{"compound": "Cs₃KZn₂Br₈ (cesium potassium zinc bromide)", "space_group": "No. 164", "method": "r2SCAN+rVV10 shifted to the HSE06 gap", "direct-transition absorption onset at α = 1 × 10⁴ cm⁻¹ [eV]": 5.17, "calculated absorption onset relative to the band gap [eV]": 0.03, "direct-transition absorption onset at α = 10 × 10⁴ cm⁻¹ [eV]": 5.97, "direct contribution to the absorption coefficient at 589 nm [per μm]": 0.00, "η_max of an ideal 0.5 μm thick solar cell (direct transitions only) [%]": 0.0}
{"compound": "Ag₇NbS₆ (silver niobium sulfide)", "space_group": "No. 1", "method": "DFT (r2SCAN)", "hole effective mass at 11° from [101] [m_e]": 1.1, "hole effective mass at 26° from [110] [m_e]": 2.1, "hole effective mass at 24° from [111] [m_e]": 2.9}
{"compound": "CaFe2O4", "space_group": "Cmcm", "method": "r2SCAN+U", "main component V_zz of the EFG tensor at Ca [×10²¹ V/m²]": 2.48, "EFG asymmetry (Ca)": 0.07, "magnitude of e²qQ/h at the Ca site [MHz]": 2.45, "position of the highest-frequency peak in the calcium NQR spectrum [MHz]": 0.524, "main component V_zz of the EFG tensor at Fe [×10²¹ V/m²]": -6.36, "EFG asymmetry (Fe)": 0.43}
{"compound": "BaAgGaF₆ (barium silver gallium fluoride)", "space_group": "No. 149", "method": "DFT (r2SCAN)", "number of 4d electrons per silver atom in filled states": 10, "DOS-weighted average of E − E_VBM over occupied Ag 4d states [eV]": -0.64, "number of 5p electrons per barium atom in filled states": 5.9, "DOS-weighted average of E − E_VBM over occupied Ba 5p states [eV]": -10.96, "number of 4s electrons per gallium atom in filled states": 0.4, "DOS-weighted average of E − E_VBM over occupied Ga 4s states [eV]": -6.89}
{"compound": "AgSeTe₂", "space_group": "No. 107", "method": "r2SCAN+rVV10", "interband ε_2 at 0.5 eV": 192, "interband ε_2 at 0.75 eV": 37, "interband ε_2 at 1 eV": 17, "interband ε_2 at 1.25 eV": 14, "interband ε_2 at 1.5 eV": 18, "interband ε_2 at 2 eV": 23}
{"compound": "Ge₂O₆V", "space_group": "No. 15", "method": "r2SCAN+U", "T_C [K]": 12, "T_ord (mean field) [K]": 31, "Curie–Weiss temperature [K]": 31, "magnon bandwidth W [meV]": 32, "spin-wave stiffness coefficient [meV Å²]": 24, "A_exch [pJ/m]": 0.08}
{"compound": "B-type lutetium pyrosilicate", "method": "DFT (r2SCAN)", "energy above the convex hull [meV/atom]": 31, "cohesion energy [eV per atom]": 6.90, "ρ [g/cm^3]": 6.78, "experimental value": "Lu2Si2O7 (type C (monoclinic), C2/m): density 6.02 g/cm³ (powder, 293 K, pycnometer)"}
{"compound": "LaPtAu₄ intermetallic", "space_group": "No. 160", "method": "DFT (r2SCAN)", "σ_abs/V for a small spherical nanoparticle in water at λ = 400–700 nm [μm²/μm³]": 16, "σ_abs/V for a small spherical nanoparticle in water at λ = 700–1350 nm [μm²/μm³]": 4.2}